Calculated properties

Q: What does rev-vdW-DF2 give for trigonal palladium diselenide in P-3m1 (on the lattice of PdTe2)?
A: The density of states within about 0.2 eV of the Fermi energy is 0.463 states/eV per atom, the mean magnitude of the group velocity on the Fermi surface is 3.828 10⁵ m/s, the unscreened plasma energy averaged over polarisation directions is 3.118 eV, the in-plane Drude plasma frequency is 3.275 eV, the intraband plasma frequency ωp (E ∥ c) is 2.775 eV and the ⟨ρλ⟩ (orientational average) is 21.60 10⁻¹⁶ Ω m².

Task: estimate the DFT (PBE) result for orthorhombic ordered PdSi0.5Ge0.5 in Pmc21.
Answer: density of states within about 0.2 eV of the Fermi energy 0.279 states/eV per atom

Q: What does DFT (LDA) give for Mn2InB2 in Cmmm (on the lattice of Mn2AlB2)?
A: The density of states within about 0.2 eV of the Fermi energy is 0.708 states/eV per atom.

Task: estimate the GFN1-xTB (tight binding) result for rhombohedral ordered Ge0.9Sn0.1 in R3m.
Answer: density of states within about 0.2 eV of the Fermi energy 0.054 states/eV per atom, Hill-averaged shear modulus GH 29.56 GPa, polycrystalline Young's modulus (Hill) 77.37 GPa, C11 106.8 GPa, C12 48.84 GPa and C13 43.69 GPa

Q: What does AM05 give for B2 ZrRu in Pm-3m?
A: The density of states within about 0.2 eV of the Fermi energy is 0.301 states/eV per atom and the mean magnitude of the group velocity on the Fermi surface is 6.510 10⁵ m/s.

Task: estimate the rev-vdW-DF2 result for hexagonal Ni2In in P63/mmc (remark: doubtful).
Answer: density of states within about 0.2 eV of the Fermi energy 0.654 states/eV per atom

Task: estimate the DFT (PBEsol) result for orthorhombic Ru3Pt in Pmm2 (-0.8% uniaxial strain along [010]).
Answer: density of states within about 0.2 eV of the Fermi energy 1.062 states/eV per atom, mean magnitude of the group velocity on the Fermi surface 3.855 10⁵ m/s, strain energy 1.434 meV/atom and σ (uniaxial, tension positive) -4.081 GPa

Q: What does vdW-DF-cx give for PtNbS2Se2 in P3m1?
A: The density of states within about 0.2 eV of the Fermi energy is 0.614 states/eV per atom.

Task: estimate the DFT (PBE) result for cubic copper(I) telluride (at 3 GPa) (remark: doubtful).
Answer: density of states within about 0.2 eV of the Fermi energy 0.043 states/eV per atom

Task: estimate the DFT (PBE) result for Sr2MnFeO6 in Fm-3m (at 7.5 GPa).
Answer: density of states within about 0.2 eV of the Fermi energy 0.261 states/eV per atom and largest local magnetic moment (spin contribution) 2.768 μ_B

Q: What does PBE+D3(BJ) give for β-tin in I41/amd?
A: The density of states within about 0.2 eV of the Fermi energy is 0.469 states/eV per atom and the mean magnitude of the group velocity on the Fermi surface is 12.87 10⁵ m/s.

Task: estimate the DFT (PBE) result for layered LiNiO2 in R-3m (-0.75% biaxial strain in the (0001) plane) (remark: doubtful: the average over energy may be far from the value at the Fermi level itself, and can even change the other way).
Answer: density of states within about 0.2 eV of the Fermi energy 0.618 states/eV per atom

Q: What does DFT (PBEsol) give for orthorhombic FeCoNi2 in Pmma?
A: The density of states within about 0.2 eV of the Fermi energy is 0.720 states/eV per atom, the spin polarization ratio near the Fermi energy is -52.32 % and the largest local magnetic moment (spin contribution) is 2.683 μ_B.

Q: What does RPBE give for rhombohedral BiFeS3 in R3m?
A: The density of states within about 0.2 eV of the Fermi energy is 0.623 states/eV per atom, the spin polarization ratio near the Fermi energy is -52.09 % and the largest local magnetic moment (spin contribution) is 2.288 μ_B.

Task: estimate the DFT (r2SCAN) result for trigonal Hg3S2Se in P-3m1 (on the lattice of Pb3S2Se).
Answer: density of states within about 0.2 eV of the Fermi energy 0.471 states/eV per atom

Task: estimate the DFT (LDA) result for VWS2Se2 in P-6m2.
Answer: density of states within about 0.2 eV of the Fermi energy 0.423 states/eV per atom, spin polarization ratio near the Fermi energy -3.76 % and largest local magnetic moment (spin contribution) 0.481 μ_B